Task: estimate the rev-vdW-DF2 result for SiCl2 adsorbed on the TiSi2 (131) facet terminated by silicon and titanium (C54 structure, a axis shortest, c axis longest) (remark: this method missed its lab check on binding energies; some starts fell apart, so it may be short-lived).
Answer: harmonic free energy of adsorption at 10 Pa and 200 °C -2.09 eV, harmonic free energy of adsorption at 10 Pa and 300 °C -1.82 eV and harmonic free energy of adsorption at 10 Pa and 400 °C -1.56 eV

Q: What does r2SCAN+rVV10 give for Rh3 adsorbed on CH3-terminated α-cristobalite SiO2(101) (4.9 Si-CH3/nm²) (unreacted with the surface) (remark: this method missed its lab check; rests on an intact structure that is metastable against reacting with the surface)?
A: The energy of the heaped or upright form less the flat-lying form is -0.45 eV.

Task: estimate the DD-PBE0 on HSE06 geometries result for the (Vac_Zn + Ga_Zn) complex in ZnO (charge 0, spin 1/2, about C1 symmetry, nucleus: Zn with 4 O at 1.97 to 1.98 Å, 3.55 Å from the atom with the most spin) (remark: the isotropic part lacks core polarization).
Answer: isotropic hyperfine coupling constant of ⁶⁷Zn -1.88 MHz and axial hyperfine parameter b(⁶⁷Zn) (where A∥ = a + 2b) -0.12 MHz

Q: What does r2SCAN+rVV10 give for the reaction B-C + H2O → B-OH + H-C of one molecule with one B-C bond in amorphous SiBCN (hydrogen content 8 at.%, cell composition Si28B24N54C8H10) (at one 1.59 Å bond picked for a low transition state, with the attacked B bonded to 2 N and 1 C, and the leaving C to 3 B and 1 Si at angles of 99°, 116° and 126° to the bond, at the transition state) (remark: the glass is a bond-switching model)?
A: The attacked-B Bader charge is 2.20 e, the net Bader charge on the departing C is -2.46 e, the Bader effective charge of the O atom originating from the molecule is -1.38 e and the partial charge (Bader) on the transferred H is 0.52 e.

Task: estimate the r2SCAN ΔSCF on r2SCAN+rVV10 geometries result for an O atom (bonded to O, and to Ru of the surface) of intact adsorbed O2 on clean Ru(0001) surface (adsorbed at an areal density of 0.99/nm²) (remark: not checked against measurements; at best metastable, as a reacted form is lower).
Answer: ΔBE(O 1s) vs. O bonded to 2 H in gas-phase H2O, after adding the work function Φ of the adsorbate-free surface -4.58 eV, initial-state contribution to ΔCEBE(O 1s) w.r.t. O bonded to 2 H in an isolated H2O molecule, with the work function φ of the adsorbate-free slab added 1.96 eV and core-hole screening part of ΔEB(O 1s) relative to O coordinated by 2 H in H2O(g), with the adsorbate-free work function Φ added -6.54 eV

Task: estimate the HSE result for the Mn_Ga defect in GaN (charge -1, spin 5/2, about C3v symmetry, nucleus: N with 4 Ga at 1.95 to 1.96 Å, 3.23 Å from the atom with the most spin).
Answer: smallest-magnitude principal value of the ¹⁴N hyperfine tensor 0.36 MHz, ¹⁴N principal hyperfine coupling constant (middle by magnitude) 0.36 MHz, ¹⁴N hyperfine A-tensor eigenvalue with the largest absolute value 0.94 MHz and core-polarization contribution to the ¹⁴N isotropic hyperfine coupling constant -0.04 MHz

Task: estimate the B2GP-PLYP-D3(BJ)//ωB97X-D3(BJ) result for the gas-phase dissociative electron attachment e⁻ + Ru(iPrCp) → Ru + iPrCp⁻ (remark: not checked against measurements; an atom's spin-orbit lowering may be too small).
Answer: thermochemical onset at 0 K 1.70 eV

Task: estimate the HSE06 on r2SCAN+rVV10 geometries result for monoclinic (P21/c) HfO2 with Zr on 25% of the cation sites, with the dopants filling adjacent cation planes in turn, normal to the polar phase's c axis (stress-free, Hf24Zr8O64 cell) (remark: not checked against measurements).
Answer: energy relative to the polar orthorhombic Pca2_1 phase -67.3 meV per formula unit

Q: What does rev-vdW-DF2 give for the elementary step RhO2* + * → RhO* + O* on Rh(211) (remark: this method missed its lab check)?
A: The Ea from the adsorbed reactant is 0.28 eV.

Q: What does HSE06 on r2SCAN geometries give for an O atom (bonded to 2 In, 1 Ga and 1 Zn; 3.34 Å from the defect) at interstitial H (charge -1; as H on metal; nearest metals In at 1.8 Å, Ga at 2.8 Å, In at 3.1 Å, In at 3.1 Å and Zn at 3.2 Å) in low-density a-InGaZnO4 model with ρ = 4.75 g·cm⁻³ (remark: such values missed their lab check; a learned potential made the glass; usually not the lowest form at this charge)?
A: The electric quadrupole coupling constant C_Q of the O-17 nucleus is -2.72 MHz.

Q: What does PBE0-D3(BJ) give for the gas-phase reaction GeF4(PMe3) → GeF4 + PMe3 (remark: not checked against measurements)?
A: The bond dissociation enthalpy at 298 K is 85.5 kJ/mol and the ΔS(298 K, 1 bar) for the reaction is 150 J/(mol K).

Q: What does B3LYP-D4/C-PCM give for the sixth transition state in the aqueous cleavage of the Si-N bond of Si(NH2)2(OH)-NHSiH3 (a cluster model of silicon nitride) by two HF (3 further explicit waters, etchant at 1 mol/L, its parts already together, associative path; at this point: Si-N breaks)?
A: The Si–N distance to the leaving group is 2.567 Å and the abs(ν_imag) is 118 cm-1.

Task: estimate the transition-state theory on r2SCAN-D4//PBE0-D3(BJ) result for the gas-phase reaction Hf(NMe2)3(NiPr2) → HfH(NMe2)3 + iPrN=CMe2 (remark: not checked against measurements; the saddle lies below the separated products).
Answer: log10 of the high-pressure-limit unimolecular rate constant k∞ in s⁻¹ at 200 °C -4.0, log10 of the high-pressure-limit unimolecular rate constant k∞ in s⁻¹ at 300 °C -1.0 and log10 of the high-pressure-limit unimolecular rate constant k∞ in s⁻¹ at 400 °C 1.1

Task: estimate the HSE06 on r2SCAN geometries result for a Ga atom (bonded to 4 O at 1.80 to 1.91 Å) in amorphous mixed oxide of indium, gallium and zinc in the atomic proportions 3:2:1 (pristine structure from quench run 2) (remark: such values missed their lab check; a learned potential made the glass).
Answer: ⁷¹Ga quadrupolar coupling constant C_Q -21.8 MHz

Q: What does r2SCAN ΔSCF give for the Mo_W defect in 2H-WSe2 (2H polytype, at the measured lattice, charge 0, atom: W with 6 Se at 2.52 to 2.53 Å, 3.3 Å from the defect) (remark: such values missed their lab check, which had only other elements)?
A: The W 4f XPS chemical shift relative to the defect-free host is 0.01 eV, the W 4f initial-state CLS vs. defect-free bulk is 0.01 eV and the screening contribution to the W 4f binding-energy shift with respect to the pristine crystal is 0.00 eV.

Task: estimate the transition-state theory on optB88-vdW//r2SCAN+rVV10 result for the reaction O-H* + MoCl5 → O-MoCl4* + HCl at a full inhibitor layer of butylphosphonic acid (bound by BuPO3H2 + OH* → PC4H10O3* + H2O; 3.4 per nm²), less one molecule per cell, on amorphous TiO2 with 4.1 OH/nm² (at a gas pressure of 10 Pa, in a 1.46 nm² simulation cell) (remark: not checked against measurements; from a constrained structure, not a true saddle; one patch of a glass that a learned potential made; the reference layer relaxed to a lower form; with estimated vibrations).
Answer: log10 of the net turnover frequency in s⁻¹ at 250 °C, neglecting competing reactions -8.1, log10 of the net turnover frequency in s⁻¹ at 400 °C, neglecting competing reactions -6.6 and log10 of the net turnover frequency in s⁻¹ at 550 °C, neglecting competing reactions -5.7

Q: What does one-shot HSE06 on r2SCAN+rVV10 orbitals and geometries give for a freestanding ZrO2 membrane with (010) faces and 8 cation layers, derived from the polar oIII polymorph (Pca2_1) (polar c axis, coverage of 2 H2O per 27 Å² on each face) (remark: not checked against measurements; sensitive to the arrangement of H; the k-mesh can miss a band edge)?
A: The electron affinity from the bulk CBM, averaged over both surfaces is 2.33 eV.

Q: What does rev-vdW-DF2 give for CH3NCCH* dissociation to CH3N* + CHC* on RuAl(100)-Al (remark: not checked against measurements)?
A: The reaction energy E_rxn, non-interacting separate adsorbates is 0.67 eV.

Task: estimate the r2SCAN+rVV10 result for the reaction Si-O + HF → Si-F + H-O of one molecule with one Si-O bond in amorphous SiO_x network with stoichiometry x = 1.75 (represented by Si40O70) (at one 1.63 Å bond picked for a low product, with the attacked Si bonded to 4 O, and the leaving O to 2 Si at an angle of 139° to the bond, at the transition state) (remark: the glass is a bond-switching model).
Answer: attacked-Si Bader charge 3.27 e, net Bader charge on the departing O -1.56 e, Bader effective charge of the F atom originating from the molecule -0.79 e and partial charge (Bader) on the transferred H 0.68 e

Task: estimate the DD-r2SCAN + one-dimensional multiphonon theory with HSE06 coupling result for the Cu_Ga defect in monoclinic Ga2O3 (at the Ga site with 6 O neighbors (average distance 2.00 Å), spin moment 3 μB in the +1 charge state and 2 μB in the 0 charge state) (remark: the carrier changes its orbital on the way; the host also self-traps holes; from an extrapolated curve; near or past the s-wave limit, so it only shows fast capture; such values missed their lab check badly, and real capture can be far faster).
Answer: hole trapping cross-section at 300 K, direct multiphonon mechanism, trap charge 0 before capture 2.6e-14 cm²

Task: estimate the ωB97M-V//ωB97X-D3(BJ) result for the polar dissociation of an isolated W(C2H4)(CO)5 molecule to W(C2H4)(CO)4⁻ and CO⁺ by electron impact (remark: not checked against measurements).
Answer: thermochemical onset at 0 K 14.15 eV

Q: What does r²SCAN give for a Zn atom (bonded to 4 O; 2.47 Å from the defect) at an O vacancy (charge +2; the missing O was bonded to 1 Ga and 3 Zn; nearest metals Zn at 2.0 Å, Zn at 2.3 Å, Zn at 2.5 Å, Ga at 3.2 Å and Ga at 3.2 Å) in amorphous Ga-Zn oxide (Ga:Zn = 1:1) (remark: such values missed their lab check; a learned potential made the glass; includes a lasting rearrangement of the glass)?
A: The electric quadrupole interaction constant C_Q(⁶⁷Zn) is 32.8 MHz and the quadrupolar asymmetry parameter ηQ is 0.72.

Task: estimate the HSE06 (relaxed in HSE06) result for fluorine substituting for oxygen in amorphous indium gallium oxide with In:Ga = 3:1 (O site originally coordinated by two Ga (1.84, 1.98 Å) and two In (2.24, 2.43 Å), Fermi level at the CBM, relative to ½F2 and ½O2) (remark: a learned potential made the glass; not checked against measurements; one site in one model).
Answer: E_f (q = +1) -0.95 eV and E_f (q = -1) 1.72 eV

Q: What does rev-vdW-DF2 give for Si2Cl6_ad → 2 SiCl3_ad on Co/Si-terminated CoSi(100) (remark: not checked against measurements)?
A: The reaction energy E_rxn, non-interacting separate adsorbates is -1.21 eV.

Task: estimate the LAK on r2SCAN geometries result for an O atom (bonded to 1 In and 2 Zn at 1.89 to 2.05 Å) in amorphous mixed oxide of indium, gallium and zinc in the atomic proportions 1:3:6 (pristine structure from quench run 4) (remark: such values missed their lab check; a learned potential made the glass; the sign means little, as η is near 1).
Answer: electric quadrupole coupling constant C_Q of the O-17 nucleus -3.37 MHz

Task: estimate the LAK on r2SCAN geometries result for an O atom (bonded to 2 Ga and 1 Zn; 3.89 Å from the defect) at an O vacancy holding one H (charge +1; as H on metal; the missing O was bonded to 2 Ga and 1 Zn; nearest metals Ga at 2.0 Å, Ga at 2.0 Å, Zn at 2.9 Å, Ga at 3.2 Å and Ga at 3.3 Å) in amorphous mixed oxide of indium, gallium and zinc in the atomic proportions 1:3:2 (remark: such values missed their lab check; a learned potential made the glass).
Answer: electric quadrupole coupling constant C_Q of the O-17 nucleus 3.66 MHz

Task: estimate the r²SCAN result for a MIM capacitor stack with an amorphous Al2O3 dielectric and Pt(111) electrodes (interface index 1) (remark: one small model of the interface; the same calculation in HSE06 failed its lab check on electron barriers).
Answer: p-type Schottky barrier height (Fermi level to oxide VBM) 1.71 eV

Q: What does r2SCAN+rVV10 give for a shorted MIM structure with cobalt-terminated CoAl(001) plates and a (001)-oriented P4mm BaTiO3 insulator (16 cation planes thick, ending in TiO2 below and BaO above, CsCl-type CoAl strained to fit the film, abrupt single-domain model, at the top electrode) (remark: this method missed its lab check; carriers spilled into the film in r2SCAN+rVV10, so barriers and fields reflect a pinned band edge, not the interface; sensitive to spin; includes any change in the interface's bonding)?
A: The n-type SBH difference between polarization states (away from minus toward the electrode) is 0.73 eV, the electron barrier change ΔΦn upon switching, scaled to the thick-film limit (polarization away from the electrode minus toward it) is 0.99 eV and the λ_eff of the electrode/film interface is 0.127 Å.

Task: estimate the HISS result for nitrogen substituting for oxygen in amorphous indium gallium oxide with In:Ga = 1:1 (O position with first-shell Ga at 1.88, 1.90 Å and In at 2.18 Å in the undefected host, EF at the CB minimum, (1/2)N2 and (1/2)O2 as energy references) (remark: a learned potential made the glass; not checked against measurements, and a related check on crystals missed; one site in one model; may include the glass's own relaxation).
Answer: E_f (q = +1) 5.03 eV and E_f (q = -1) 3.39 eV

Task: estimate the B2GP-PLYP-D3(BJ)//ωB97X-D3(BJ) result for the gas-phase dissociative electron attachment e⁻ + ZnEtBr → ZnEt + Br⁻ (remark: not checked against measurements).
Answer: thermochemical onset at 0 K 0.80 eV

Task: estimate the r2SCAN+rVV10 result for lanthanum-doped tetragonal ZrO2 (space group P42/nmc) with La on 6.25% of its cation sites and compensating vacancies on 1.56% of its O sites (polar-phase (111) in-plane lattice, ε∥ = -1%, this phase in its lowest-energy epitaxial orientation, single quasirandom Zr30La2O63 supercell).
Answer: density 6.103 g/cc and effective polar phonon frequency 146 cm-1

Task: estimate the PBEsol + Boltzmann transport with a constant relaxation time result for NiAs-type NiBi (space group P63/mmc) (r2SCAN structure) (remark: the same calculation in r2SCAN missed its lab check on Hall coefficients for a constant mean free path).
Answer: normal Hall coefficient at 295 K (low field along a, negative for n-type conduction) -0.627 ×10⁻¹⁰ m³/C, low-field ordinary Hall coefficient RH at 295 K for B ∥ c -1.38 ×10⁻¹⁰ m³/C and ordinary RH at 295 K (low-field limit, directional average, negative if electron-like) -0.878 ×10⁻¹⁰ m³/C